## Cd2Hg6Sr (space group Immm, no. 71)
PBEsol results
remark: without LO-TO splitting
ω_max(Γ): 119 cm-1

## WMoC (space group Pca21)
MACE-MPA-0 (machine-learned potential) results
atomic volume: 12.6 A^3/atom

## Cu6Y2Zr (space group P6/mmm, no. 191)
r²SCAN+D3(BJ)-ATM+SOC results
near-Fermi-level density of states (DOS, window half-width ≈ 0.2 eV): 0.657 states/eV per atom

## TaV8 (space group I4/mmm, no. 139), -0.75% biaxial strain in the (001) plane
PBEsol results
atomic volume: 13.5 A^3/atom

## Au3Ni5 (space group I-4m2, no. 119)
HSE06 results
net spin moment: 0.58 μ_B/atom

## Mn2Au3 (space group I4/mmm), +1% biaxial strain in the (001) plane
LDA results
calculated band-gap energy: 0.00 eV

## Ta4Ti5 (space group I4/mmm, no. 139)
SG4 results
atomic volume: 17.1 A^3/atom

## Ge4NiPd2Pt (space group Pm, no. 6)
SOGGA results
lowest zone-center optical phonon frequency (negative if imaginary): 82.90 cm-1

## Ti4O5 (space group I4/m), -1% biaxial strain in the (001) plane
HSE06 results
atomic volume: 9.7 A^3/atom

## Sr3Al3Ge2NbO14 (space group P321)
MACE-MPA-0 (machine-learned potential) results
remark: without LO-TO splitting
ω_max(Γ): 818 cm-1

## PuSn3 (space group Pm-3m, no. 221)
PBEsol results
remark: not the ground state
net spin moment: 1.36 μ_B/atom

## Ba2O6SnTi (space group P4/mmm, no. 123)
PBEsol results
calculated minimum vertical band gap: 2.934 eV

## Ag4Co (space group Ibam), -0.75% uniaxial strain along [100]
PET-OMat-S (machine-learned potential) results
atomic volume: 16.9 A^3/atom

## Al4CuNiRh6 (space group I4/mmm, no. 139), +2.4% biaxial strain in the (001) plane
PBEsol results
lattice parameter a: 4.290 angstrom
c lattice constant: 17.21 angstrom
ρ: 8.889 g/cm^3
mean nearest-neighbour distance: 2.566 angstrom
smallest first-neighbour distance of aluminum: 2.551 angstrom
largest Al–ligand distance in the first coordination shell: 3.034 angstrom

## Ag2Ga2ScSr (space group P-3m1, no. 164), +2.25% uniaxial strain along [0001], other dimensions held
SevenNet-0 (machine-learned potential) results
elastic strain energy: 1.948 meV atom⁻¹
tension-positive uniaxial stress: 1.174 GPa

## HgLiPtV (space group F-43m, no. 216)
HSE12+SOC results
calculated minimum vertical band gap: 0.664 eV
mh* (harmonic average over directions): 0.351 m_e

## C2La6SbSn (space group Fm-3m, no. 225)
mBEEF results
E_form: -0.64 eV atom⁻¹

## CsAgC2 (space group P42/mmc)
LDA results
E_form: 0.48 eV atom⁻¹

## Ag4Ge3Sr (space group P4/mmm, no. 123)
LAK results
near-Fermi-level density of states (DOS, window half-width ≈ 0.2 eV): 0.345 states/eV per atom

## Ti2Re2S7Te (space group Pm), on the lattice of W2Re2S7Te
vdW-DF3-opt1 results
calculated band-gap energy: 0.00 eV

## LuMoN3 (space group Ama2, no. 40)
WC results
atomic volume: 13.9 A^3/atom

## BaB2HfO6 (space group R-3)
HSE06 results
calculated minimum vertical band gap: 6.654 eV
mh* (harmonic average over directions): 3.608 m_e

## CuMn4Sc5 (space group P4/mmm, no. 123)
PBEsol+SOC results
calculated band-gap energy: 0.00 eV

## tetragonal calcium titanate perovskite, +2.25% shear strain between [100] and [001]
PBEsol results
elastic strain energy: 1.955 meV atom⁻¹
tangential stress: 2.496 GPa